The neutral point defect Ir_{Ni} (site 3 of 3) in Ni3IrSi4 (space group Pm) (32-atom cell) was studied in DFT-PBEsol, where its mean outward shift of the defect site's first shell of neighbours equals 0.051 Å and its largest shift of a host atom equals 0.125 Å.
Within DFT-PBE, GeSiCSn (space group R3m) is found to have a density of states within about 0.2 eV of the Fermi level of 0.031 states/eV per atom.